DFT results

transformation of H$_2$O plus GeH(OH)$_2$(SiH$_3$) into H$_2$ plus Ge(OH)$_3$(SiH$_3$) under aqueous conditions, 1 molar in pure water, molecules treated as undissociated, explicit solvent omitted; r2SCAN-D4/SMD//B3LYP-D4 (remark: checked against only a few measurements); Gibbs free energy of reaction at 25 °C -32.7 kJ mol⁻¹
the aqueous reaction CH3C(O)OOH + [Si(OH)(BH3)(SiH3)2]⁻ → CH3COOH + [Si(OH)(BH3)(SiH3)(OSiH3)]⁻, undissociated molecules at 1 mol/L in pure water, no explicit solvent; LC-ωPBE-D3(BJ)/SMD//B3LYP-D4 (remark: checked against only a few measurements); Gibbs free energy of reaction at 25 °C -515.6 kJ mol⁻¹
transformation of HF plus SiH$_2$F(GeH$_3$) into SiH$_2$F$_2$ plus GeH$_4$ under aqueous conditions, 1 molar in pure water, molecules treated as undissociated, explicit solvent omitted; ωB97M-V/C-PCM//B3LYP-D4 (remark: checked against only a few measurements); Gibbs free energy of reaction at 25 °C -133.3 kJ mol⁻¹
the aqueous reaction Si(NH2)3(NHCH3) + H3PO4 → CH3(NH2) + Si(NH2)3(OP(O)(OH)2), undissociated molecules at 1 mol/L in pure water, no explicit solvent; LC-ωPBE-D3(BJ)/SMD//B3LYP-D4 (remark: checked against only a few measurements); Gibbs free energy of reaction at 25 °C -96.5 kJ mol⁻¹
reaction of Sn(OH)$_3$(OSn(OH)$_3$) with CH$_3$COOH in water to give Sn(OH)$_3$(OC(O)(CH$_3$)) and Sn(OH)$_4$, 1 molar in pure water, molecules treated as undissociated, explicit solvent omitted; DLPNO-CCSD(T)/CBS//B3LYP-D4 plus ωB97M-V/SMD solvation (remark: checked against only a few measurements); Gibbs free energy of reaction at 25 °C 16.2 kJ mol⁻¹
transformation of HBr plus In(OH)$_2$(PH$_2$)(H$_2$O) into PH$_3$ plus InBr(OH)$_2$(H$_2$O) under aqueous conditions, 1 molar in pure water, molecules treated as undissociated, explicit solvent omitted; DLPNO-CCSD(T)/CBS//B3LYP-D4 plus ωB97M-V/SMD solvation (remark: checked against only a few measurements); Gibbs free energy of reaction at 25 °C -80.4 kJ mol⁻¹
aqueous reaction H2O + H14Si9 (SMILES [SiH2]1[SiH]2[SiH2][SiH]3[SiH2][SiH]1[SiH2][SiH]3[SiH2]2) → H16OSi9 (SMILES O[SiH]1[SiH2][SiH]2[SiH2][SiH]([SiH3])[SiH2][SiH]1[SiH2]2), 1 molar in pure water, molecules treated as undissociated, explicit solvent omitted; PBE0-D3(BJ)/SMD//B3LYP-D4 (remark: checked against only a few measurements); Gibbs free energy of reaction at 25 °C -21.0 kJ mol⁻¹
transformation of HF plus SiBr(SiH$_3$)$_3$ into HBr plus SiF(SiH$_3$)$_3$ under aqueous conditions, 1 molar in pure water, molecules treated as undissociated, explicit solvent omitted; PBE0-D3(BJ)/SMD//B3LYP-D4 (remark: checked against only a few measurements; the continuum hydrates HF too weakly); Gibbs free energy of reaction at 25 °C 5.1 kJ mol⁻¹
the aqueous reaction H3PO4 + B(OH)2(NHSiH3) → SiH3(NH2) + P(O)(OH)2(OB(OH)2), undissociated molecules at 1 mol/L in pure water, no explicit solvent; ωB97M-V/C-PCM//B3LYP-D4 (remark: checked against only a few measurements); Gibbs free energy of reaction at 25 °C -12.3 kJ mol⁻¹
aq. reaction forming Si(OH)$_3$(NH$_2$) plus Si(OH)$_4$ from NH$_3$ plus Si(OH)$_3$(OSi(OH)$_3$), 1 molar in pure water, molecules treated as undissociated, explicit solvent omitted; r2SCAN-D4/SMD//B3LYP-D4 (remark: checked against only a few measurements); Gibbs free energy of reaction at 25 °C 46.5 kJ mol⁻¹
transformation of H$_2$O plus SiH(OH)(GeH$_3$)(SiH$_3$) into Si(OH)$_2$(GeH$_3$)(SiH$_3$) plus H$_2$ under aqueous conditions, 1 molar in pure water, molecules treated as undissociated, explicit solvent omitted; ωB97M-V/C-PCM//B3LYP-D4 (remark: checked against only a few measurements); Gibbs free energy of reaction at 25 °C -83.0 kJ mol⁻¹
transformation of H$_2$O$_2$ plus SiH(OH)(SiH$_3$)(SnH$_3$) into H$_2$O plus Si(OH)$_2$(SiH$_3$)(SnH$_3$) under aqueous conditions, 1 molar in pure water, molecules treated as undissociated, explicit solvent omitted; ωB97M-V/C-PCM//B3LYP-D4 (remark: checked against only a few measurements); Gibbs free energy of reaction at 25 °C -429.3 kJ mol⁻¹
transformation of CH$_3$C(O)OOH plus GeH$_3$(GeH$_3$) into CH$_3$COOH plus GeH$_3$(OGeH$_3$) under aqueous conditions, 1 molar in pure water, molecules treated as undissociated, explicit solvent omitted; ωB97M-V/SMD//B3LYP-D4 (remark: checked against only a few measurements); Gibbs free energy of reaction at 25 °C -350.0 kJ mol⁻¹; reaction energy (electronic, no ZPE or thermal corrections) -354.0 kJ mol⁻¹
transformation of Br$_2$ plus Ge(OH)$_2$(SiH$_3$)$_2$ into GeBr(OH)$_2$(SiH$_3$) plus SiH$_3$Br under aqueous conditions, 1 molar in pure water, molecules treated as undissociated, explicit solvent omitted; ωB97M-V/SMD//B3LYP-D4 (remark: checked against only a few measurements); Gibbs free energy of reaction at 25 °C -274.4 kJ mol⁻¹; reaction energy (electronic, no ZPE or thermal corrections) -275.5 kJ mol⁻¹
aq. reaction forming Si(OH)$_3$(CH$_3$) plus Si(OH)$_4$ from H$_2$O plus Si(OH)$_3$(CH$_2$Si(OH)$_3$), 1 molar in pure water, molecules treated as undissociated, explicit solvent omitted; DLPNO-CCSD(T)/CBS//B3LYP-D4 plus ωB97M-V/SMD solvation (remark: checked against only a few measurements); Gibbs free energy of reaction at 25 °C -94.3 kJ mol⁻¹
the aqueous reaction HOOCCOOH + Ga(OH)2(OGa(OH)2(H2O))(H2O) → Ga(OH)2(OC(O)(C(O)(OH)))(H2O) + Ga(OH)3(H2O), undissociated molecules at 1 mol/L in pure water, no explicit solvent; ωB97M-V/SMD//B3LYP-D4 (remark: checked against only a few measurements); Gibbs free energy of reaction at 25 °C 13.2 kJ mol⁻¹; reaction energy (electronic, no ZPE or thermal corrections) 14.6 kJ mol⁻¹